Relaxed structures from a DFT study of interstitial Zn at the Frank partial of vacancy type in Si (Fd-3m)

They can include metastable forms and reference structures, such as a clean host or a free molecule. Learned potentials proposed many of the starting structures, and made any amorphous part.

The defect in the dipole's cell (Si616Zn, charge +2), relaxed in r2SCAN:
617
Lattice="21.269 -20.057 -2.2998 19.0102 20.057 1.6686 0 0 15.3992" pbc="T T T"
Si 31.87 -7.057 -0.562
Si 34.044 -6.048 -0.591
Si 34.06 -3.653 -0.62
Si 29.62 -3.194 -0.622
Si 36.292 -2.787 -0.627
Si 22.998 -13.39 -0.362
Si 23.023 -11.04 -0.366
Si 29.717 -10.598 -0.448
Si 25.25 -10.175 -0.394
Si 25.274 -7.82 -0.396
Si 20.732 -7.302 -0.359
Si 27.466 -6.837 -0.428
Si 20.713 -4.994 -0.355
Si 27.489 -4.464 -0.425
Si 22.912 -4.218 -0.373
Si 18.592 -1.137 -0.363
Si 18.447 -17.277 -0.34
Si 20.719 -16.526 -0.348
Si 20.744 -14.176 -0.342
Si 16.193 -13.321 -0.304
Si 16.2 -10.959 -0.295
Si 18.482 -10.343 -0.33
Si 18.492 -8.024 -0.337
Si 14.017 -6.883 -0.294
Si 14.03 -4.548 -0.33
Si 16.336 -4.172 -0.344
Si 22.734 -1.937 -0.293
Si 24.84 -1.107 -0.255
Si 11.762 -9.717 -0.196
Si 11.726 -7.327 -0.164
Si 7.359 -6.055 -0.085
Si 24.816 1.163 -0.125
Si 7.392 -3.636 -0.044
Si 9.661 -2.887 -0.049
Si 2.825 -0.382 0.041
Si 27.09 1.414 0.01
Si 7.313 0.439 0.128
Si 9.548 -0.348 0.24
Si 30.775 0.393 1.079
Zn 28.327 -2.075 1.163
Si 32.994 -0.422 1.196
Si 30.784 -3.929 1.324
Si 32.939 -2.859 1.305
Si 13.175 -1.368 1.276
Si 39.71 -0.38 1.301
Si 37.464 0.395 1.278
Si 30.732 -6.351 1.373
Si 15.453 -1.139 1.435
Si 30.634 2.931 1.366
Si 32.906 3.664 1.363
Si 32.927 6.081 1.406
Si 26.373 -13.26 1.537
Si 26.398 -10.884 1.525
Si 28.58 -9.89 1.486
Si 28.616 -7.503 1.484
Si 24.115 -7.157 1.538
Si 26.258 -3.884 1.531
Si 15.427 1.127 1.532
Si 28.556 7.353 1.486
Si 28.522 9.743 1.517
Si 21.868 -17.288 1.575
Si 24.126 -16.49 1.568
Si 17.324 -14.123 1.613
Si 24.145 -14.128 1.56
Si 19.601 -13.424 1.588
Si 19.622 -11.085 1.59
Si 21.875 -10.322 1.564
Si 15.111 -10.096 1.638
Si 21.887 -7.988 1.563
Si 15.104 -7.751 1.626
Si 17.394 -7.244 1.592
Si 17.411 -4.945 1.582
Si 24.069 -4.83 1.551
Si 19.63 -4.228 1.577
Si 12.963 -3.656 1.593
Si 19.604 -1.921 1.572
Si 21.748 -1.146 1.634
Si 17.534 1.95 1.608
Si 26.264 6.913 1.615
Si 21.8 10.359 1.648
Si 24.081 10.979 1.615
Si 24.095 13.342 1.623
Si 12.836 -10.645 1.711
Si 25.97 -1.537 1.722
Si 21.694 1.155 1.687
Si 17.355 4.229 1.68
Si 23.944 4.194 1.665
Si 12.774 4.422 1.739
Si 26.25 4.576 1.653
Si 19.556 5.007 1.672
Si 19.546 7.314 1.676
Si 14.992 7.807 1.714
Si 21.784 8.039 1.656
Si 15.025 10.167 1.714
Si 17.252 11.042 1.685
Si 17.284 13.394 1.68
Si 19.539 14.185 1.66
Si 19.568 16.536 1.666
Si 21.84 17.291 1.659
Si 8.413 -6.998 1.823
Si 10.658 -6.37 1.786
Si 10.659 -3.951 1.835
Si 23.838 1.921 1.789
Si 12.802 6.8 1.753
Si 10.567 10.594 1.764
Si 3.979 -3.553 1.909
Si 6.249 -2.803 1.898
Si 3.999 2.8 1.942
Si 10.693 3.147 1.932
Si 6.233 3.66 1.933
Si 6.243 6.054 1.908
Si 8.421 7.054 1.876
Si 6.199 -0.389 2.028
Si 27.651 0.24 2.024
Si 3.962 0.407 1.978
Si 10.565 0.681 2.221
Si 29.734 -0.592 2.956
Si 12.603 -0.118 3.144
Si 34.101 0.411 3.146
Si 34.059 -3.654 3.236
Si 29.599 -3.153 3.227
Si 36.292 -2.788 3.226
Si 36.332 -0.394 3.193
Si 31.872 -7.061 3.3
Si 34.045 -6.049 3.26
Si 34.041 2.825 3.273
Si 36.311 3.57 3.26
Si 29.634 3.979 3.34
Si 31.874 7.023 3.348
Si 29.717 -10.6 3.405
Si 27.468 -6.809 3.413
Si 27.488 -4.429 3.429
Si 16.448 -1.901 3.38
Si 29.627 6.401 3.387
Si 18.447 -17.277 3.51
Si 20.719 -16.524 3.502
Si 20.745 -14.174 3.509
Si 23 -13.387 3.488
Si 16.192 -13.321 3.547
Si 23.026 -11.036 3.484
Si 18.482 -10.343 3.521
Si 25.254 -10.167 3.454
Si 18.493 -8.024 3.514
Si 25.28 -7.809 3.457
Si 20.733 -7.302 3.495
Si 20.714 -4.994 3.501
Si 14.03 -4.548 3.52
Si 16.336 -4.171 3.507
Si 22.914 -4.221 3.5
Si 18.591 -1.136 3.486
Si 18.539 1.164 3.537
Si 14.22 1.584 3.452
Si 25.176 7.775 3.545
Si 25.172 10.121 3.532
Si 27.446 10.67 3.46
Si 16.2 -10.959 3.556
Si 14.017 -6.883 3.556
Si 22.75 -1.939 3.562
Si 20.681 1.939 3.602
Si 27.329 3.696 3.578
Si 13.973 3.87 3.639
Si 20.648 4.245 3.595
Si 16.162 4.821 3.616
Si 22.867 4.964 3.59
Si 16.159 7.149 3.631
Si 22.887 7.264 3.578
Si 18.385 7.996 3.606
Si 18.404 10.328 3.605
Si 13.884 10.886 3.644
Si 20.657 11.098 3.579
Si 13.914 13.263 3.632
Si 20.685 13.437 3.58
Si 16.14 14.136 3.608
Si 22.961 14.141 3.556
Si 16.163 16.5 3.6
Si 18.42 17.299 3.593
Si 11.761 -9.716 3.654
Si 11.727 -7.327 3.686
Si 24.851 -1.101 3.71
Si 24.84 1.17 3.737
Si 11.667 7.494 3.69
Si 11.705 9.884 3.685
Si 7.359 -6.054 3.765
Si 7.392 -3.636 3.805
Si 9.661 -2.886 3.802
Si 9.549 3.893 3.85
Si 9.562 6.324 3.8
Si 2.824 -0.382 3.89
Si 0.578 0.392 3.866
Si 7.368 2.875 3.862
Si 7.313 0.439 3.978
Si 27.111 1.409 3.959
Si 9.548 -0.348 4.09
Si 32.981 -0.423 5.039
Si 30.756 0.396 4.967
Si 13.176 -1.367 5.126
Si 37.467 0.396 5.129
Si 30.718 -6.32 5.214
Si 30.744 -3.885 5.186
Si 32.922 -2.859 5.153
Si 39.712 -0.38 5.153
Si 30.632 2.929 5.231
Si 32.903 3.663 5.217
Si 28.577 -9.879 5.332
Si 28.612 -7.487 5.328
Si 15.454 -1.138 5.285
Si 32.927 6.08 5.257
Si 28.556 7.354 5.338
Si 21.868 -17.287 5.424
Si 24.126 -16.489 5.417
Si 24.146 -14.126 5.41
Si 19.601 -13.423 5.438
Si 26.373 -13.256 5.386
Si 19.624 -11.084 5.44
Si 26.398 -10.879 5.374
Si 21.878 -10.318 5.414
Si 21.894 -7.985 5.414
Si 17.394 -7.244 5.442
Si 24.121 -7.142 5.391
Si 17.409 -4.946 5.433
Si 24.12 -4.814 5.407
Si 19.627 -4.229 5.43
Si 26.308 -3.863 5.388
Si 12.963 -3.655 5.444
Si 19.604 -1.923 5.419
Si 15.428 1.128 5.382
Si 28.522 9.742 5.368
Si 17.324 -14.123 5.463
Si 15.11 -10.096 5.488
Si 15.104 -7.751 5.476
Si 21.746 -1.148 5.487
Si 21.694 1.153 5.533
Si 17.536 1.95 5.458
Si 17.356 4.228 5.53
Si 23.95 4.193 5.512
Si 26.254 4.573 5.505
Si 19.556 5.007 5.523
Si 26.266 6.91 5.463
Si 19.546 7.313 5.527
Si 21.785 8.038 5.507
Si 21.8 10.358 5.499
Si 17.252 11.042 5.534
Si 24.081 10.98 5.465
Si 24.095 13.342 5.473
Si 17.284 13.394 5.53
Si 19.538 14.186 5.51
Si 19.568 16.536 5.516
Si 21.84 17.291 5.508
Si 12.837 -10.645 5.561
Si 10.657 -6.37 5.635
Si 26.085 -1.577 5.605
Si 23.835 1.92 5.648
Si 12.773 4.423 5.588
Si 12.802 6.801 5.603
Si 14.991 7.808 5.564
Si 15.025 10.168 5.564
Si 10.568 10.592 5.62
Si 8.413 -6.997 5.673
Si 10.66 -3.951 5.685
Si 6.249 -2.803 5.747
Si 8.421 7.053 5.728
Si 3.979 -3.552 5.758
Si 3.962 0.407 5.827
Si 3.999 2.8 5.793
Si 10.693 3.147 5.781
Si 6.234 3.659 5.784
Si 6.243 6.053 5.759
Si 6.199 -0.389 5.877
Si 27.694 0.131 5.909
Si 10.565 0.681 6.071
Si 29.733 -0.662 6.813
Si 36.327 -0.394 7.039
Si 12.603 -0.118 6.993
Si 34.092 0.409 6.993
Si 31.863 -7.047 7.141
Si 34.041 -6.046 7.108
Si 34.053 -3.651 7.083
Si 29.588 -3.13 7.093
Si 36.288 -2.788 7.073
Si 34.041 2.822 7.124
Si 36.311 3.57 7.111
Si 16.452 -1.902 7.229
Si 29.628 3.983 7.192
Si 29.628 6.401 7.238
Si 31.873 7.024 7.199
Si 23.002 -13.384 7.338
Si 23.03 -11.032 7.334
Si 29.716 -10.593 7.251
Si 25.258 -10.16 7.305
Si 25.29 -7.801 7.307
Si 20.734 -7.3 7.343
Si 27.48 -6.795 7.267
Si 20.725 -4.993 7.348
Si 27.513 -4.417 7.285
Si 22.925 -4.216 7.341
Si 18.594 -1.137 7.337
Si 14.219 1.585 7.301
Si 27.446 10.671 7.31
Si 18.448 -17.276 7.36
Si 20.72 -16.523 7.352
Si 20.747 -14.173 7.358
Si 16.191 -13.321 7.396
Si 16.201 -10.959 7.404
Si 18.483 -10.342 7.37
Si 18.495 -8.023 7.363
Si 14.016 -6.882 7.405
Si 14.031 -4.548 7.37
Si 16.336 -4.172 7.357
Si 22.749 -1.937 7.415
Si 18.542 1.163 7.386
Si 27.326 3.683 7.431
Si 20.651 4.242 7.443
Si 22.869 4.959 7.44
Si 22.889 7.26 7.426
Si 25.177 7.773 7.394
Si 25.173 10.118 7.381
Si 20.656 11.098 7.428
Si 20.684 13.437 7.43
Si 22.96 14.141 7.406
Si 18.42 17.299 7.444
Si 11.761 -9.715 7.503
Si 11.727 -7.327 7.535
Si 24.854 -1.111 7.506
Si 20.683 1.936 7.453
Si 13.972 3.871 7.489
Si 16.161 4.822 7.465
Si 16.158 7.149 7.481
Si 11.668 7.492 7.542
Si 18.384 7.996 7.456
Si 11.707 9.881 7.537
Si 18.403 10.329 7.455
Si 13.885 10.886 7.495
Si 13.914 13.263 7.484
Si 16.14 14.136 7.459
Si 16.164 16.499 7.451
Si 7.359 -6.054 7.614
Si 24.836 1.156 7.59
Si 7.392 -3.636 7.655
Si 9.66 -2.886 7.651
Si 2.825 -0.382 7.741
Si 0.58 0.393 7.716
Si 7.369 2.875 7.712
Si 9.549 3.892 7.7
Si 9.562 6.323 7.651
Si 7.313 0.439 7.828
Si 27.111 1.397 7.76
Si 9.548 -0.348 7.94
Si 30.749 0.375 8.784
Si 32.978 -0.423 8.891
Si 30.745 -3.887 9.013
Si 32.92 -2.861 9.004
Si 13.175 -1.368 8.974
Si 39.71 -0.38 9.001
Si 37.465 0.396 8.976
Si 30.721 -6.317 9.068
Si 15.453 -1.138 9.132
Si 30.63 2.913 9.07
Si 32.898 3.659 9.064
Si 32.927 6.077 9.105
Si 26.373 -13.256 9.236
Si 26.4 -10.879 9.224
Si 28.579 -9.879 9.183
Si 28.617 -7.489 9.178
Si 24.122 -7.139 9.238
Si 26.308 -3.857 9.229
Si 15.428 1.127 9.229
Si 28.556 7.356 9.185
Si 28.522 9.744 9.217
Si 21.869 -17.287 9.274
Si 24.126 -16.489 9.267
Si 17.325 -14.123 9.312
Si 24.146 -14.126 9.259
Si 19.602 -13.422 9.287
Si 19.625 -11.083 9.289
Si 21.879 -10.316 9.263
Si 15.111 -10.096 9.337
Si 21.896 -7.984 9.263
Si 15.104 -7.751 9.324
Si 17.394 -7.244 9.291
Si 17.414 -4.945 9.281
Si 24.121 -4.811 9.254
Si 19.633 -4.229 9.277
Si 12.961 -3.656 9.292
Si 19.604 -1.923 9.271
Si 21.746 -1.151 9.337
Si 17.534 1.95 9.305
Si 26.267 6.908 9.314
Si 21.801 10.358 9.347
Si 24.081 10.98 9.313
Si 24.095 13.342 9.322
Si 12.836 -10.645 9.41
Si 26.073 -1.57 9.426
Si 21.695 1.15 9.386
Si 17.356 4.229 9.379
Si 23.949 4.187 9.365
Si 12.774 4.422 9.439
Si 26.251 4.574 9.351
Si 19.556 5.006 9.37
Si 19.547 7.313 9.375
Si 14.992 7.808 9.414
Si 21.785 8.038 9.354
Si 15.025 10.167 9.414
Si 17.252 11.042 9.385
Si 17.284 13.394 9.381
Si 19.538 14.185 9.36
Si 19.568 16.536 9.366
Si 21.84 17.291 9.359
Si 8.413 -6.997 9.522
Si 10.657 -6.37 9.485
Si 10.658 -3.951 9.534
Si 23.836 1.916 9.494
Si 12.803 6.801 9.454
Si 10.565 10.602 9.464
Si 3.979 -3.553 9.608
Si 6.249 -2.803 9.597
Si 3.999 2.801 9.642
Si 10.693 3.146 9.632
Si 6.234 3.661 9.633
Si 6.243 6.056 9.608
Si 8.42 7.058 9.575
Si 6.199 -0.389 9.728
Si 27.685 0.138 9.732
Si 3.962 0.407 9.678
Si 10.566 0.681 9.921
Si 29.723 -0.66 10.64
Si 12.604 -0.119 10.842
Si 34.097 0.409 10.837
Si 34.056 -3.652 10.929
Si 29.583 -3.127 10.918
Si 36.29 -2.787 10.925
Si 36.33 -0.393 10.89
Si 31.865 -7.048 10.99
Si 34.043 -6.047 10.96
Si 34.042 2.823 10.969
Si 36.311 3.571 10.959
Si 29.628 3.981 11.032
Si 31.873 7.023 11.046
Si 29.716 -10.596 11.101
Si 27.478 -6.796 11.114
Si 27.512 -4.418 11.124
Si 16.445 -1.902 11.078
Si 14.222 1.583 11.15
Si 29.628 6.401 11.084
Si 18.448 -17.276 11.209
Si 20.72 -16.523 11.201
Si 20.747 -14.173 11.207
Si 23.002 -13.384 11.187
Si 16.193 -13.321 11.245
Si 23.029 -11.032 11.183
Si 18.483 -10.343 11.219
Si 25.257 -10.161 11.154
Si 18.494 -8.023 11.212
Si 25.289 -7.801 11.153
Si 20.734 -7.301 11.191
Si 20.725 -4.993 11.198
Si 14.029 -4.549 11.218
Si 16.334 -4.172 11.204
Si 22.927 -4.217 11.188
Si 18.587 -1.137 11.183
Si 18.535 1.163 11.234
Si 25.175 7.777 11.241
Si 25.172 10.12 11.23
Si 27.446 10.672 11.158
Si 16.2 -10.959 11.254
Si 14.016 -6.883 11.254
Si 22.755 -1.937 11.265
Si 24.864 -1.115 11.343
Si 20.676 1.937 11.297
Si 27.325 3.683 11.275
Si 13.974 3.869 11.338
Si 20.648 4.244 11.292
Si 16.162 4.821 11.314
Si 22.866 4.963 11.286
Si 16.159 7.148 11.33
Si 22.887 7.262 11.276
Si 18.385 7.995 11.305
Si 18.404 10.328 11.304
Si 13.883 10.888 11.343
Si 20.658 11.097 11.278
Si 13.912 13.264 11.331
Si 20.685 13.436 11.28
Si 16.139 14.137 11.308
Si 22.961 14.14 11.255
Si 16.161 16.5 11.299
Si 18.418 17.3 11.293
Si 11.761 -9.716 11.352
Si 11.726 -7.327 11.384
Si 24.837 1.153 11.439
Si 11.666 7.497 11.39
Si 11.703 9.889 11.384
Si 7.359 -6.054 11.464
Si 7.392 -3.636 11.505
Si 9.661 -2.886 11.501
Si 9.549 3.894 11.549
Si 9.561 6.326 11.499
Si 2.824 -0.382 11.59
Si 0.578 0.393 11.566
Si 27.113 1.394 11.594
Si 7.368 2.876 11.561
Si 7.314 0.439 11.678
Si 9.548 -0.348 11.789
Si 30.756 0.389 12.601
Si 32.982 -0.419 12.736
Si 30.761 -3.891 12.815
Si 13.175 -1.368 12.825
Si 37.466 0.397 12.827
Si 30.719 -6.326 12.921
Si 32.93 -2.854 12.852
Si 39.711 -0.38 12.851
Si 30.632 2.929 12.915
Si 32.904 3.661 12.912
Si 28.578 -9.883 13.033
Si 28.612 -7.493 13.025
Si 15.453 -1.139 12.984
Si 32.927 6.08 12.954
Si 28.555 7.354 13.032
Si 21.868 -17.287 13.124
Si 24.125 -16.49 13.117
Si 24.145 -14.127 13.109
Si 19.602 -13.423 13.137
Si 26.373 -13.258 13.085
Si 19.624 -11.084 13.139
Si 26.397 -10.882 13.073
Si 21.878 -10.318 13.112
Si 21.894 -7.985 13.111
Si 17.393 -7.246 13.14
Si 24.121 -7.141 13.086
Si 17.408 -4.947 13.129
Si 24.123 -4.813 13.103
Si 19.626 -4.229 13.122
Si 26.313 -3.86 13.073
Si 12.963 -3.656 13.142
Si 19.596 -1.922 13.117
Si 15.427 1.127 13.081
Si 28.521 9.743 13.066
Si 17.325 -14.123 13.162
Si 15.11 -10.098 13.187
Si 15.102 -7.752 13.174
Si 21.737 -1.148 13.176
Si 21.684 1.153 13.232
Si 17.535 1.948 13.158
Si 17.356 4.228 13.23
Si 23.944 4.195 13.211
Si 26.248 4.579 13.191
Si 19.556 5.006 13.221
Si 26.264 6.913 13.16
Si 19.546 7.313 13.225
Si 21.785 8.038 13.204
Si 21.8 10.358 13.198
Si 17.252 11.042 13.233
Si 24.081 10.979 13.164
Si 24.095 13.342 13.172
Si 17.283 13.394 13.229
Si 19.538 14.185 13.209
Si 19.568 16.536 13.215
Si 21.84 17.291 13.208
Si 12.834 -10.646 13.259
Si 10.658 -6.371 13.334
Si 26.092 -1.573 13.262
Si 23.824 1.923 13.329
Si 12.774 4.422 13.287
Si 12.802 6.8 13.301
Si 14.992 7.808 13.263
Si 15.024 10.168 13.262
Si 10.565 10.601 13.318
Si 8.413 -6.997 13.372
Si 10.659 -3.951 13.384
Si 6.249 -2.803 13.447
Si 8.421 7.056 13.426
Si 3.979 -3.552 13.458
Si 3.962 0.407 13.527
Si 3.999 2.8 13.492
Si 10.693 3.147 13.48
Si 6.234 3.661 13.483
Si 6.243 6.055 13.458
Si 6.198 -0.389 13.577
Si 27.703 0.143 13.573
Si 10.565 0.681 13.771
Si 29.756 -0.637 14.489
Si 36.329 -0.394 14.738
Si 12.603 -0.118 14.693
Si 34.095 0.409 14.688
Si 34.042 2.824 14.82
Si 36.312 3.57 14.809
Si 16.448 -1.901 14.93
Si 29.626 3.979 14.881
Si 29.624 6.401 14.933
Si 31.873 7.021 14.896
Si 14.219 1.584 15.001
Si 27.446 10.67 15.009
Si 18.539 1.164 15.088
Si 27.316 3.704 15.122
Si 20.649 4.245 15.144
Si 22.868 4.963 15.137
Si 22.887 7.263 15.127
Si 25.176 7.774 15.093
Si 25.172 10.12 15.081
Si 20.657 11.098 15.128
Si 20.684 13.437 15.13
Si 22.961 14.141 15.106
Si 16.164 16.499 15.148
Si 18.421 17.299 15.142
Si 20.681 1.938 15.151
Si 13.973 3.87 15.188
Si 16.162 4.821 15.164
Si 16.159 7.149 15.18
Si 11.668 7.492 15.239
Si 18.385 7.996 15.155
Si 11.707 9.882 15.233
Si 18.404 10.329 15.154
Si 13.885 10.886 15.194
Si 13.914 13.263 15.181
Si 16.141 14.136 15.157
Si 9.562 6.324 15.349
Si 0.579 0.392 15.416
Si 7.369 2.875 15.411
Si 9.549 3.893 15.399
